Simulation summary

According to TM, MgAl2Se4 (I-42m) has a hole mass (harmonic mean over directions) of 0.965 m_e.

At the r²SCAN level, an Au_Pd center (next to 4 Nb and 8 Pd) in Pd6NbSc (P4/mmm) (1 of 24 replaced) shows a lattice constant a of 3.956 Å, a lattice constant c of 7.938 Å, a mean distance from the doped site to its 12 nearest neighbours of 2.802 Å and a change in volume per atom of 0.584 %.

At the optB88-vdW level, a (010) film of Sc3Sb2Te (about 12 Å thick ({110} on the underlying cubic axes), with Bi for the outermost Sb) shows a theoretical band gap of 0.00 eV.

According to PET-OMat-S (machine-learned potential), GaZnCuS3 (Cm) has an elastic Debye temperature of 354.0 K.

According to HISS, the (110) surface of Y2ScZn (P4mm) (9.7 Å film) has a theoretical band gap of 0.00 eV.

According to DFT-LDA, a (110) slab of IrRb2O2F4 (C2/m) (thickness t = 10.3 Å) (remark: doubtful: it includes the strain energy of another functional's geometry) has a surface energy of 0.37 J/m².

According to r²SCAN+SOC, a (110) slab of Zn2AgSc (Fm-3m) (thickness t = 9.0 Å) has a work function of 3.94 eV.

At the BEEF-vdW level, Pd4Yb3 (R-3) shows a density of states within about 0.4 eV of the Fermi level of 0.354 states/eV per atom.

According to r²SCAN, Ta substituting for Pb in tetragonal PbTiO3 (P4mm) (1 in 8) has a theoretical widest gap near the Fermi level of 2.066 eV and a theoretical gap between filled and empty levels of 0.000 eV.

At the rev-vdW-DF2 level, a sheet of GaIn3TeSe3 (Pm) (1 monolayer) shows a formation energy of -0.38 eV per atom.

At the GGA-PBEsol level, the (10-10) surface of Sc2Pd4ZnIn (R-3m) (3.9 Å film) shows a work function of 3.77 eV.

At the r²SCAN+SOC level, the (10-10) surface of Au5Ag (P-62m) (17.2 Å film) shows a work function of 5.00 eV.

According to HSE, a (010) slab of Y2Fe2CSn2 (C2/m) (thickness t = 10.1 Å) has a magnetic moment of 0.66 μB per atom.

According to GGA-PBEsol, InPu (P4/mmm) has a volume of 23.8 Å³ per atom.

According to optB88-vdW, an In_Ge center (9-fold site) in Ni6LaGe4 (P-6m2) (1 of 12 replaced) (remark: doubtful: it includes the strain energy of another functional's geometry) has a substitution energy of 0.87 eV.

According to DFT-LDA, L12 Pt3Ti (Pm-3m) has a density of states within about 0.4 eV of the Fermi level of 0.832 states/eV per atom.

According to HSE12s, HfTiTe6 (P1) (remark: doubtful: it includes the strain energy of another functional's geometry) has an energy of mixing from HfTe3 and TiTe3 in the P21/m structure of 6.202 meV/atom.

According to r²SCAN+rVV10, a Pd_Ni center in NiLaN (P4_2/mmc) (25% Pd substitution) has a density of states within about 0.4 eV of the Fermi level of 0.435 states/eV per atom.

According to r²SCAN+rVV10, the (101) surface of Th2Ge (I4/mcm) (4.6 Å film) has a work function of 3.34 eV.

At the SevenNet-0 (machine-learned potential) level, Ge3Bi10Se2Te21 (Cm) (pair in the middle configuration) (remark: doubtful: it includes the strain energy of another functional's geometry) shows an interaction energy of the pair (negative for attraction) of 0.367 eV.

At the HISS+SOC level, a (100) slab of AgAuHf (P4/nmm) (thickness t = 10.3 Å) shows a work function of 3.75 eV.

According to HSEsol, a (11-20) slab of magnesium carbodiimide (P6_3/mmc) (thickness t = 8.1 Å) (remark: doubtful: it includes the strain energy of another functional's geometry) has a surface energy of 0.82 J/m².

At the r²SCAN+D3(BJ)-ATM level, Zn4MgS3Te2 (Cm) shows a theoretical widest gap near the Fermi level of 0.848 eV and a theoretical gap between filled and empty levels of 0.848 eV.

According to rMS-RPBEl, a Nb_W center in WLuO4 (P2/c) (1 of 4 replaced) has a density of states within about 0.4 eV of the Fermi level of 0.401 states/eV per atom.

According to GGA-PBEsol, the (11-20) surface of PtPdNi2 (R3m) (5.3 Å film) has a magnetic moment of 0.56 μB per atom.

According to GGA-PBEsol, a (11-20) film of Sr2AsI (about 9 Å thick (on the ordered crystal's own axes), with P for the outermost As) has an electron affinity of 2.22 eV.

At the WC level, the (100) surface of Mn3Al2B2 (Cmmm) (7.1 Å film) shows a work function of 3.72 eV.

According to GGA-PBEsol, an In_Sn center in SnPt2U (P6_3/mmc) (1 of 8 replaced) has a density of states within about 0.4 eV of the Fermi level of 1.650 states/eV per atom, a spin polarisation near the Fermi level of 40.49 %, a net spin moment of the cell of 10.84 μB and a largest spin moment on one atom of 1.165 μB.

At the r²SCAN level, a (100) slab of In5PAs2Sb2 (Imm2) (thickness t = 6.6 Å) shows an ionization energy of 5.04 eV.

At the r²SCAN level, a (001) slab of Ni5Pd2Co (Immm) (thickness t = 22.5 Å) shows a mean distance to the nearest neighbour of 2.458 Å, a distance between the film's outermost nuclei of 21.84 Å and a shortest distance between two atoms of 2.419 Å.

At the HSE level, a V_In⁰ center in InCu2Pd (P4/mmm) (calculated in a cell of 32 atoms) shows a density of states within about 0.4 eV of the Fermi level of 0.272 states/eV per atom.

According to r²SCAN, Zn3Fe3Sc6BC2 (C2/m) has a density of states within about 0.4 eV of the Fermi level of 0.423 states/eV per atom and an energy of mixing from Sc2FeZnC and Sc2FeZnB in the P4/mmm structure of 8.648 meV/atom.